Computed values

Formula, Symmetry, System, Functional, Remark, Result
Hf4S5Se3, P3m1, "neutral Se vacancy (site 1 of 3), 36-atom cell", rVV10, "doubtful: the moment doesn't fit the electron count, so bands are partly filled on this k-mesh", total spin moment m_s of the cell 1.456 μB; maximum local spin moment 0.198 μB
orthorhombic Cu3VS2Te2, Cmm2, "neutral vanadium antisite on the Te site, 32-site supercell", r2SCAN+D3(BJ), -, total spin moment m_s of the cell 5 μB; maximum local spin moment 3.083 μB
monoclinic lead metastannate, C2/c, "point defect N_O (site 1 of 3), site fraction 1/24", r2SCAN+rVV10, -, total spin moment m_s of the cell 1 μB; maximum local spin moment 0.613 μB
trigonal Sr3Ti2SnO9, P-3m1, "point defect v_Sr^× (site 2 of 2), 30-site supercell", TASK, -, total spin moment m_s of the cell 2 μB; maximum local spin moment 0.201 μB
Mn3AgN, P-4m2, "neutral N-on-Ag antisite, 30-atom cell", HSE03, -, total spin moment m_s of the cell 0.149 μB; maximum local spin moment 3.837 μB
tetragonal AgAl3As2Se2, P-4m2, "point defect Sn_As, site fraction 1/8", r²SCAN, doubtful, total spin moment m_s of the cell 0.333 μB; maximum local spin moment 0.070 μB
tetragonal U2Ir2Sn, P4/mbm, "point defect In_Sn, x_In = 25%", HISS, doubtful, total spin moment m_s of the cell 17.21 μB
tetragonal Cs2AgAuCl2Br4, I4/mmm, "point defect S_Cl, site fraction 1/8", r2SCAN+D4, -, total spin moment m_s of the cell 1 μB; maximum local spin moment 0.628 μB
CoNiCu2, P-6m2, "Fe substituting for Ni, 1 in 9", PBEsol, doubtful, total spin moment m_s of the cell 18.69 μB
Rb2AgCrCl6, Fm-3m, "neutral Ag vacancy, 40-atom cell", r²SCAN, -, total spin moment m_s of the cell 11 μB; maximum local spin moment 2.853 μB
chalcopyrite AgGaSe2, I-42d, "Co substituting for Ag, 1 in 8", r²SCAN, -, total spin moment m_s of the cell 2.074 μB; maximum local spin moment 2.022 μB
cubic Zn4P6N12Se, I-43m, "point defect Se_P^×, 46-site supercell", r2SCAN+D3(BJ)-ATM, -, total spin moment m_s of the cell 1 μB; maximum local spin moment 0.145 μB
orthorhombic Cs2CoSiO4, Cmc2_1, "point defect B_Si, site fraction 1/4", r2SCAN+rVV10, -, total spin moment m_s of the cell 13 μB; maximum local spin moment 2.740 μB
Zn2SiO4-V, Imma, "Cu substituting for Si, 1 in 4", r2SCAN-L, -, total spin moment m_s of the cell 3 μB; maximum local spin moment 0.865 μB
rhombohedral Sc3In2Al3N8, R3m, "point defect Zr_Sc (site 3 of 3), x_Zr = 16.7%", r²SCAN, doubtful, total spin moment m_s of the cell 0.242 μB; maximum local spin moment 0.078 μB
tetragonal Bi3O4Br, P4/mmm, "point defect Ge_Bi (8-fold site), site fraction 1/12", vdW-DF, -, total spin moment m_s of the cell 1 μB; maximum local spin moment 0.474 μB
stannite CCdTS, -, "vanadium-for-Sn substitution, site fraction 1/4", MS1, -, total spin moment m_s of the cell 1.001 μB; maximum local spin moment 1.433 μB
monoclinic Sr3CaHf4O12, Pm, "point defect Lu_Hf (site 2 of 2), site fraction 1/8", r2SCAN+rVV10, -, total spin moment m_s of the cell 0.963 μB; maximum local spin moment 0.120 μB
orthorhombic Tl3NbO4, Imm2, "point defect Cd_Tl (3-fold site), site fraction 1/12", PBEsol, -, total spin moment m_s of the cell 1 μB; maximum local spin moment 0.118 μB
tetragonal CsKNa2Te2, P4mm, "point defect v_Cs^×, 24-site supercell", DD-PBE0, doubtful, total spin moment m_s of the cell 0.500 μB; maximum local spin moment 0.069 μB
tetragonal VNbW2O10, P4mm, "point defect Va_O^× (next to 1 Nb and 1 W), 28-site supercell", optPBE-vdW, -, total spin moment m_s of the cell 2.001 μB; maximum local spin moment 0.811 μB
B2 PdIn, -, "point defect Fe_Pd, x_Fe = 6.25%", PBEsol, doubtful, total spin moment m_s of the cell 2.465 μB
bixbyite indium sesquioxide, -, "point defect Ru_In (site 1 of 2), site fraction 1/16", r²SCAN, "doubtful: the run may have ended in a false, metastable or unconverged electronic or spin state", total spin moment m_s of the cell 1.074 μB; maximum local spin moment 0.804 μB
monoclinic Ca5VO6, C2/m, "point defect Va_O^× (site 2 of 2), 36-site supercell", r²SCAN, not the ground state, total spin moment m_s of the cell 9 μB; maximum local spin moment 2.494 μB